With r2SCAN meta-GGA, we obtain for a Ge vacancy with added 3 H near the interface of pseudomorphic Si0.5Ge0.5 on Si(001) (3.5 Å into the Si0.5Ge0.5 from interface 1) (remark: one site in one model; this method missed its lab check) a length of the Ge-H bond, charge -1 of 1.551 angstrom, a harmonic Ge-H stretching-mode wavenumber (q = -1) of 1834 cm-1, an anharmonic germanium-hydrogen stretching wavenumber, charge -1 of 1655 cm-1, a harmonic Ge–D stretching frequency, charge state -1 of 1306 cm-1 and an anharmonic Ge-deuterium stretching vibrational frequency in the -1 charge state of 1218 cm-1.